DFT results

Compound  Symmetry  Case  Theory  Remark  Surface formation energy [J m⁻²]  experimental value
AlGa$_{2}$In$_{2}$P$_{5}$(11$\bar{2}$0) surface  No. 160  4.0 Å thick  r2SCAN meta-GGA  doubtful: it includes the strain energy of another functional's geometry  0.6  -
O$_{2}$Si(110) surface  No. 82  6.3 Å thick  MACE-MPA-0 (machine-learned potential)  doubtful  1.6  O2Si (phase not stated): mean surface energy = 0.307 J/m² (silica)
Ni$_{3}$Pt(100) surface  No. 12  12.7 Å thick  MEAM (force field)  -  1.6  -
PdPtSe$_{4}$(010) surface  No. 14  8.9 Å thick  DFT (PBEsol)  -  0.6  -
rock-salt CTa(110) surface  No. 225  9.4 Å thick  DFT (PBE)  doubtful: it includes the strain energy of another functional's geometry  3.2  CTa (phase not stated): mean surface energy = 1.29 J/m² (1373 K)
rock-salt HfN  Fm-3m  (001) surface, 6.8 Å film  PET-OMAD-S (machine-learned potential)  -  1.4  -
ReW$_{4}$(0001) surface  No. 166  13.6 Å thick  EAM (force field)  -  3.1  -
Sr3AlN3  P63/m  (0001) surface, 8.0 Å film  PET-OMat-S (machine-learned potential)  -  0.5  -